DFT results

| Crystal | Space group | Method | Remark | Energy of mixing from Ca2ZnN2 and Sr2ZnN2 in the I4/mmm structure [meV/atom] |
|---|---|---|---|---|
| orthorhombic SrCaZnN₂ | Cmcm, #63 | r²SCAN | doubtful: it includes the strain energy of another functional's geometry | 25.45 |